DFT results

Crystal; Case; Method; Remark; Result
N dangling-bond defect (two N–Ga back bonds, one N–Al) after H addition, in the interfacial region of Al₂O₃ on Al₀.₂₅Ga₀.₇₅N(0001); 1.3 Å from the Al₂O₃/N-face Al₀.₂₅Ga₀.₇₅N(0001̄) interface (interface 2), on the Al₀.₂₅Ga₀.₇₅N side; hybrid DFT (HSE06); one site in one model; net spin polarization N↑ − N↓ in charge state 0 0.00 μ_B
interstitial H atom near the interface of a SiO₂ layer on Si(111); 9.0 Å on the Si side of interface 2, coordinated by 2 Si at charge +1 and by 1 Si at charge -1; hybrid DFT (HSE06); one site in one model; "net spin polarization N↑ − N↓ in charge state +1 0.00 μ_B; shortest interatomic distance from the H atom to a bonded neighbour, Si, charge state +1 1.593 Å; q_IAO(H), charge state +1 -0.12 e"
oxygen vacancy with 2 incorporated hydrogen atoms near the interface of amorphous Al₂O₃ on amorphous InGaZnO₄; in the amorphous Al₂O₃, 1.2 Å away from interface 1; hybrid DFT (HSE06); "one site in one model; the passivant doesn't stay bonded at the defect; its depth differs with its charge"; "net spin polarization N↑ − N↓ in charge state +3 1 μ_B; peak single-atom spin from Hirshfeld population analysis, on Ga, in the +3 charge state 0.46 μ_B"
an O vacancy near the interface of SiO2 on 4H-SiC(11-20); 1.7 Å into the amorphous SiO2 from interface 2, at a site bonded to 2 Si; hybrid DFT (HSE06); "one site in one model; the defect moves or rebonds away from this site"; "net spin polarization N↑ − N↓ in charge state +2 0.00 μ_B; shortest Si···Si separation across the vacancy, charge state +2 3.48 Å"
Pt_Mo in free-standing monolayer 2H-MoSe₂; -; hybrid DFT (HSE06); "may be a broken-symmetry spin state; such sites, shapes and spins missed their lab check"; "net spin polarization N_↑ − N_↓ in the -1 charge state 1 μ_B; net spin polarization N_↑ − N_↓ in the -2 charge state 0.0 μ_B"
O vacancy near the interface of orthorhombic Hf₀.₅Zr₀.₅O₂(100) on amorphous SiO₂; 0.3 Å into the orthorhombic Hf0.5Zr0.5O2 from interface 1, at a site bonded to 1 Hf + 1 Si + 1 Zr; hybrid DFT (HSE06); one site in one model; "net spin polarization N↑ − N↓ in charge state -2 0.00 μ_B; closest Si···Hf approach across the vacancy at charge state -2 2.60 Å"
Si dangling bond (backed by two O and one Si) with P in place of the Si near the interface of SiO2 on Si0.75Ge0.25(110) strained to Si; in the amorphous SiO₂, 1.4 Å away from interface 1; hybrid DFT (HSE06); one site in one model; "net spin polarization N↑ − N↓ in charge state 0 0.00 μ_B; shortest interatomic distance from the P atom to a bonded neighbour, O, charge state 0 1.611 Å; q_IAO(P), charge state 0 0.93 e"
SH_Se defect in free-standing single-layer 2H-WSe₂; -; hybrid DFT (HSE06); such sites, shapes and spins missed their lab check; "net spin polarization N_↑ − N_↓ in the +1 charge state 0.0 μ_B; net spin polarization N_↑ − N_↓ in the 0 charge state 1 μ_B"
system of one Br atom and an unsupported 1H-WS₂ monolayer with one vacant S site in its upper face; saddle-point configuration for penetration; HSE06-D3(BJ) on r²SCAN+rVV10 geometries; bonds of the sheet break open; "total spin magnetic moment 1 μ_B; theoretical zone-center energy gap in a periodic sheet of 80 atoms 0.82 eV"
a regular As-As bond with added H near the interface of Al2O3 on As-terminated In0.5Ga0.5As(001); 1.2 Å into the In0.5Ga0.5As from interface 1, the upper As-terminated (001) face of In0.5Ga0.5As against Al2O3; hybrid DFT (HSE06); one site in one model; "net spin polarization N↑ − N↓ in charge state +1 0.00 μ_B; shortest interatomic distance from the H atom to a bonded neighbour, As, charge state +1 1.513 Å; q_IAO(H), charge state +1 0.00 e"
interstitial O atom in the vicinity of the a-SiO₂/a-InGaZnO₄ interface; 0.4 Å into the amorphous InGaZnO4 from interface 2, bonded to 1 O + 1 Si at charge +1, bonded to 1 Si + 1 Zn at charge -2; hybrid DFT (HSE06); "one site in one model; the defect moves or rebonds away from this site"; "net spin polarization N↑ − N↓ in charge state 0 0.00 μ_B; shortest interatomic distance from the O atom to a bonded neighbour, Si, charge state 0 1.565 Å; q_IAO(O), charge state 0 -1.07 e"
H interstitial at the interface of coherently strained Si₀.₅Ge₀.₅ on Si(001); 8.1 Å from interface 1 on the Si₀.₅Ge₀.₅ side, q = +1: bonded to 1 Ge and 1 Si, q = -1: bonded to 1 Si; hybrid DFT (HSE06); one site in one model; "net spin polarization N↑ − N↓ in charge state +1 0.00 μ_B; shortest interatomic distance from the H atom to a bonded neighbour, Si, charge state +1 1.561 Å; q_IAO(H), charge state +1 -0.11 e"